Simulation summary

formula & space group & case & method & remark & result \\
\hline
Rh2Ga9 & No. 14 & r2SCAN structure, axes b < a < c & r2SCAN + SOC + Boltzmann transport with a constant mean free path & the same calculation in r2SCAN missed its lab check & orientationally averaged weak-field ordinary Hall coefficient at 295 K 1.46 ×10⁻¹⁰ m³/C \\
Nb solute at the bcc Mo Σ5 (001) twist grain boundary & - & one solute atom per 0.99 nm² & r2SCAN & only its sign was checked against measurements & Rice-Wang change in work of separation per solute atom, solute left in its as-cleaved position (negative if embrittling) 0.02 eV; ΔW_sep per unit area, no solute redistribution after cleavage 0.00 J/m2 \\
amorphous In-Ga oxide (In:Ga = 2:1) & - & In atom (bonded to 6 O; 2.48 Å from the defect) at interstitial H (charge -1; as H on metal; nearest metals In at 1.8 Å, In at 2.2 Å, In at 2.5 Å, In at 3.0 Å and In at 3.2 Å) & r2SCAN & not checked against measurements; a learned potential made the glass; usually not the lowest form at this charge; includes a lasting rearrangement of the glass; without the cell's charged background, about 0.2 eV higher per unit of positive charge; with the core hole its sign may differ & In 1s XPS binding energy shift (initial-state approximation) referenced to the mean of all In sites in the defect-free film 0.08 eV; In 1s BE shift (initial state only, same atom, defective minus pristine) -0.05 eV \\
bixbyite In2O3 & Ia-3 & interstitial F, in its lowest form at each charge & HSE06 & not checked against measurements & relaxation volume ΔV_rel of the -1 charge state, Fermi energy at the valence band edge 6.8 Å3; trace of the relaxation volume tensor for q = -1, EF at the CBM 0.9 Å3; ∂E^f/∂ε_biax, (001) plane, tensile ε > 0, q = -1, EF = VBM -75 meV/%; dE_f/dε for uniaxial stress ∥ [110] (ε > 0 in tension, q = -1, EF = E_VBM, min. over orientations) -43 meV/%; upper limit over orientations of the formation energy vs. tensile strain slope, uniaxial stress along [110], charge -1, Fermi energy at the valence band edge -7 meV/% \\
alpha-quartz SiO2 & P3221 & F on O's site next to Mg on Si's site, charge 0, spin 1/2, about C1 symmetry, nucleus: O with 2 Si at 1.60 to 1.63 Å, 2.54 Å from the atom with the most spin & HSE06 & HSE06, which gave the structure, may spread the hole too far & net p-electron spin within the atom's projector augmented-wave sphere 0.043 electrons \\
monoclinic HfO2 & - & oxygen–zirconium defect pair (O_i–Zr_Hf), charge 0, on the O site with 3 Hf at 2.04 to 2.14 Å, atom: O with 1 O at 1.49 Å, 1 Zr at 2.19 Å and 2 Hf at 2.27 to 2.43 Å, part of the defect & r2SCAN ΔSCF & such values missed their lab check & O 1s binding energy minus its site-averaged value in the defect-free lattice 2.18 eV; initial-state term of ΔEB(O 1s) (reference: mean over O sites in the perfect lattice) 2.27 eV; screening contribution to the O 1s binding-energy shift vs. the oxygen site average in the pristine crystal -0.09 eV \\
monoclinic (P21/c) ZrO2 with La on 6.25% of the cation sites, Ti on 3.12% of the cation sites and compensating vacancies on 1.56% of the O sites & - & stress-free, one quasi-random Zr29La2TiO63 cell & r2SCAN & - & tr(ε^S)/3 (static, relative) 21.3; ε_min^S (static, smallest principal value) 18.2; intermediate principal low-frequency dielectric constant at constant strain, ionic plus electronic 22.0; highest principal static relative permittivity at constant strain 23.9 \\
β-Si3N4(0001) with 6.0 F and 6.0 NH per nm² & - & C atom (in C2H6Al; bonded to 3 H and Al; one of 2 alike) of reacted AlMe3 (split into C2H6AlF (with F from the slab, with no bond to the surface) and CH3 (on Si)), coverage 0.67 per nm² & HSE06 ΔSCF on r2SCAN+rVV10 geometries & not checked against measurements; other products may be lower & C 1s core-electron binding energy shift (ΔCEBE) relative to C attached to 3 H and Al in an isolated Al(CH3)3 molecule -0.12 eV \\
Nb5Ga13 & Cmmm & r2SCAN structure, axes c < a < b & HSE06 + Boltzmann transport with a constant relaxation time & the same calculation in r2SCAN missed its lab check on Hall coefficients for a constant mean free path; so anisotropic that a polycrystal's value can lie far from the mean & ordinary RH at 295 K (H ∥ a, low-field limit, negative if electron-like) 3.63 ×10⁻¹⁰ m³/C; 295 K ordinary Hall coeff. (low field, B along b, − for electrons, + for holes) 8.11 ×10⁻¹⁰ m³/C; ordinary Hall coefficient R0 in the low-field limit (T = 295 K, H ∥ c, negative for electrons) 4.37 ×10⁻¹⁰ m³/C; orientationally averaged weak-field ordinary Hall coefficient at 295 K 5.37 ×10⁻¹⁰ m³/C \\
N on O's site in amorphous In-Ga-Zn oxide (In:Ga:Zn = 3:1:2) & - & at an O site originally bonded to In at 2.08 Å, In at 2.09 Å, In at 2.12 Å, Fermi level at the conduction band minimum, against ½N2 and ½O2 & r2SCAN & a learned potential made the glass; not checked against measurements, and a related check on crystals missed; a single hole may be bound too weakly; one site in one model & energy required to form the defect in charge state 0 4.48 eV \\
clean (110) surface of tungsten & - & reaction MoO2Cl2 → MoO2Cl* + Cl* at a full inhibitor layer of acetic acid (bound by AcOH → C2H3O2* + ½ H2; 7.4 per nm²), less one molecule per cell,, 1.48 nm² cell & optB88-vdW//r2SCAN+rVV10 & not checked against measurements; a product has no bond to the surface, and might desorb; the inhibitors move aside, over an unknown barrier & reaction energy from the separated reactants to the adsorbed products 0.30 eV \\
RuAl(110) (clean surface) & - & surface Al atom (bonded to 6 Ru and 4 Al, and to Cl of the adsorbate; level with the adsorbate-free surface's top heavy atom) beside reacted AlMeCl2 (split into CH3AlCl (on Ru) and Cl (on Al and Ru)), coverage 1.00 per nm² & r2SCAN+rVV10 & other products may be lower & min. Al-Ru bond distance 2.52 Å; longest Al–Ru bond length 2.68 Å; shortest Al–Al bond length 2.85 Å; longest Al–Al bond length 3.01 Å; Al–Cl bond length to the adsorbate 2.43 Å \\
clean (111) surface of copper & - & RuO4 adsorbed on a full inhibitor layer of iodoethane (bound by EtI → C2H5* + I*; 2.7 per nm²), less one molecule per cell,, 1.48 nm² cell & optB88-vdW//r2SCAN+rVV10 & not checked against measurements & molecular adsorption energy, E(surface + molecule) − E(surface) − E(molecule) -2.90 eV \\
β-Ga2O3 & No. 12 & bromine incorporated on the oxygen sublattice (Br_O), on the 4i site with 3 Ga neighbours at a mean 1.91 Å & DD-RSH-CAM & the carriers may be the host's own; a charge may not be stable; the host's gap may be too wide; this method missed its lab check & transition level ε(2+/+) measured from the VBM 0.83 eV; transition level ε(2+/+) measured down from the CBM 4.91 eV \\
InGaZnO4 & No. 10 & vanadium incorporated on the gallium sublattice, Ga and Zn ordered in rows, charge +1, spin 1/2, about Cs symmetry, nucleus: In with 6 O at 2.14 to 2.22 Å, 3.63 Å from the atom with the most spin, mean of 2 alike & DD-PBE0 on HSE06 geometries & - & Voronoi spin population of the atom 0.003 electrons \\
gas-phase reaction Nb(NEtMe)5 → NbH(NEtMe)4 + MeN=CHMe & - & - & transition-state theory on ωB97M(2)//PBE0-D3(BJ) & not checked against measurements & log10 k∞ (s⁻¹) at 200 °C -2.5; log10 k∞ (s⁻¹) at 300 °C 0.2; log10 k∞ (s⁻¹) at 400 °C 2.2 \\